formula & case & theory & remark & O–V bond length [Å] & d(H···A) of the H-bond accepted from O [Å] & vertical distance above the highest heavy atom of the adsorbate-free surface [Å] \\
\hline
amorphous SiO2 with a surface OH density of 4.1 nm⁻² & O atom (in ClOV; bonded to V; accepting an H bond from O) of the adsorbed product of the step O-H* + O-VOCl2* → (O)2VOCl* + HCl (earlier: VOCl3 binds at O-H and loses Cl as HCl), θ = 0.69 nm⁻² & r2SCAN+rVV10 & one small patch, and a learned potential made the glass; the surface is metastable, as it has a lower form; the product may have lower forms & 1.57 & 2.01 & 0.6 \\